Calculated properties

r2SCAN gives monoclinic Al3 N1 O6 P1 Sc3 (Cm, #8) an ω$_{max}$(Γ) of the simulation cell of 718.0 1/cm.

r2SCAN predicts that Ba2ZnO2BrCl (Cm) has an ω$_{max}$(Γ) of the simulation cell of 701.6 1/cm and an alloy formation enthalpy from the C2/m parent compounds Ba$_{2}$ZnO$_{2}$Cl$_{2}$ and Ba$_{2}$ZnO$_{2}$Br$_{2}$ of 4.036 meV atom⁻¹.

rVV10 gives HfSnS2Se2 (P-3m1) (remark: doubtful: it relaxed to a cell whose proportions differ from the given one's by over 8%) an ω$_{max}$(Γ) of the simulation cell of 319.1 1/cm.

PBEsol predicts that orthorhombic Al1 O3 Y1 (Pnma, #62) has an ω$_{max}$(Γ) of the simulation cell of 715.6 1/cm.

HSE06 predicts that orthorhombic Cd2 Hg1 S2 Se2 Zn1 (Pmm2, #25) has an ω$_{max}$(Γ) of the simulation cell of 294.0 1/cm and an alloy formation enthalpy from the Pmm2 parent compounds Cd$_{2}$HgZnSe$_{4}$ and Cd$_{2}$HgZnS$_{4}$ of 8.241 meV atom⁻¹.

rev-vdW-DF2 predicts that hexagonal Mo3 Te8 W1 (P-6m2, #187) has an ω$_{max}$(Γ) of the simulation cell of 279.7 1/cm and an alloy formation enthalpy from the P-6m2 parent compounds MoTe$_{2}$ and WTe$_{2}$ of -3.573 meV atom⁻¹.

LDA gives B2Al2NAsP2 (C2) an ω$_{max}$(Γ) of the simulation cell of 851.0 1/cm.

Stillinger-Weber (force field) predicts that HgZn2SeTe2 (P2) (remark: doubtful: it relaxed to a cell whose proportions differ from the given one's by over 8%) has an ω$_{max}$(Γ) of the simulation cell of 270.8 1/cm.

r2SCAN gives orthorhombic F2 I2 Pd1 Rb2 (Pmm2, #25) an ω$_{max}$(Γ) of the simulation cell of 386.8 1/cm.

r2SCAN gives wurtzite SiGe an ω$_{max}$(Γ) of the simulation cell of 412.2 1/cm and an alloy formation energy referenced to the P63/mmc phases of silicon and germanium of 12.82 meV atom⁻¹.

SevenNet-l3i5 (machine-learned potential) predicts that tetragonal Ca6 Cd3 In2 Mg1 (I4mm, #107) has an ω$_{max}$(Γ) of the simulation cell of 173.1 1/cm.

PBEsol predicts that triclinic Cu1 Hg1 In1 S3 (P1, #1) has an ω$_{max}$(Γ) of the simulation cell of 319.9 1/cm.

PET-MAD-S 1.6+D3(BJ) (machine-learned potential) predicts that monoclinic At4 Be1 Zn1 (C2, #5) has an ω$_{max}$(Γ) of the simulation cell of 379.0 1/cm and an alloy formation enthalpy from the Ibam parent compounds BeAt$_{2}$ and ZnAt$_{2}$ of 5.538 meV atom⁻¹.

HSE06+D3 gives HfCl2I2 (P2/c) an ω$_{max}$(Γ) of the simulation cell of 295.1 1/cm.

PBEsol predicts that monoclinic Sn1 Sr2 Te3 (C2/m, #12) has an ω$_{max}$(Γ) of the simulation cell of 152.0 1/cm.

MACE-MPA-0 (machine-learned potential) predicts that La2AuZn3 (Pmm2) has an ω$_{max}$(Γ) of the simulation cell of 133.2 1/cm.

r2SCAN gives orthorhombic C3 Si2 Sn1 (Imm2, #44) an ω$_{max}$(Γ) of the simulation cell of 833.0 1/cm and an alloy formation enthalpy from the F-43m parent compounds SiC and SnC of 57.81 meV atom⁻¹.

PET-MAD-S 1.6 (machine-learned potential) predicts that tetragonal Hg1 Te1 (P4$_{2}$/mnm, #136) has an ω$_{max}$(Γ) of the simulation cell of 139.5 1/cm.

r2SCAN gives monoclinic Ba2 O5 Sb2 (P2$_{1}$/c, #14) an ω$_{max}$(Γ) of the simulation cell of 657.0 1/cm.

r2SCAN gives cubic Ca1 O4 Y2 (Fd-3m, #227) an ω$_{max}$(Γ) of the simulation cell of 560.5 1/cm.

r2SCAN predicts that triclinic Ge1 N2 O1 Si1 (P1, #1) has an ω$_{max}$(Γ) of the simulation cell of 963.3 1/cm and an alloy formation enthalpy from the Cc parent compounds Ge$_{2}$N$_{2}$O and Si$_{2}$N$_{2}$O of -0.167 meV atom⁻¹.

HSE06 predicts that monoclinic Cu1 In2 Li1 Se3 Te1 (Cm, #8) has an ω$_{max}$(Γ) of the simulation cell of 344.6 1/cm and an alloy formation enthalpy from the I-42m parent compounds LiCuIn$_{2}$Te$_{4}$ and LiCuIn$_{2}$Se$_{4}$ of 8.094 meV atom⁻¹.

HSE06 gives triclinic Cr3 Rb3 S4 Se2 (P1, #1) an ω$_{max}$(Γ) of the simulation cell of 328.9 1/cm, a largest on-site spin moment of 3.097 Bohr magnetons and an alloy formation enthalpy from the R3m parent compounds RbCrSe$_{2}$ and RbCrS$_{2}$ of 9.360 meV atom⁻¹.

HSE06 gives cubic Ba1 O6 Ra1 Sn1 Zr1 (F-43m, #216) an ω$_{max}$(Γ) of the simulation cell of 768.8 1/cm and an alloy formation enthalpy from the Fm-3m parent compounds Ra$_{2}$ZrSnO$_{6}$ and Ba$_{2}$ZrSnO$_{6}$ of 1.509 meV atom⁻¹.